Calculated properties

Hg$_2$S$_3$SeZn$_2$ (space group Pmm2), +0.8% uniaxial strain parallel to [100] | PBE | strain energy per atom 0.269 meV per atom | uniaxial stress (tension positive) 0.466 GPa
TaWO4 (space group P-421m), -3% uniaxial strain along [100] | PET-OMat-S (machine-learned potential) | strain energy per atom 3.997 meV per atom | uniaxial stress (tension positive) -3.018 GPa